First-principles data

According to r²SCAN+rVV10, Ca2Sn5Te8 (space group P4/mmm) has a G of 16 GPa and a Young's modulus (Y) of 43 GPa.

According to r2SCAN, magnesium metavanadate (space group P-31m) has a G of 80 GPa and a Young's modulus (Y) of 203 GPa.

According to PBEsol, KY4In2N3 (space group R-3m) has a G of 39 GPa and a Young's modulus (Y) of 99 GPa.

At the r2SCAN level, CuGe2N3 (space group Cmc21) shows a G of 79 GPa and a Young's modulus (Y) of 199 GPa.

According to r2SCAN, ZnGa5HfN7 (space group Cm) has a G of 86 GPa and a Young's modulus (Y) of 221 GPa.

According to r2SCAN, BaIrSn2Ge (space group I4mm) has a G of 38 GPa and a Young's modulus (Y) of 96 GPa.

At the r2SCAN level, Ru2W3O12 (space group Cmm2) shows a G of 74 GPa and a Young's modulus (Y) of 197 GPa.

At the r²SCAN+rVV10 level, TlAgCdTe2 (space group Pnma) shows a G of 13 GPa and a Young's modulus (Y) of 35 GPa.